Simulation summary

formula & symmetry & case & functional & N(E) within ~0.4 eV of EF [states/eV per atom] & spin polarisation of the electronic states near the Fermi level [%] & net μ_spin per cell [Bohr magnetons] & largest local spin magnetic moment μ_spin [Bohr magnetons] \\
\hline
TaNbMnB4 & Imm2 & Ti substituting for Ta, 1 in 5 & DFT-HSE06 & 0.177 & -0.72 & 13.75 & 3.153 \\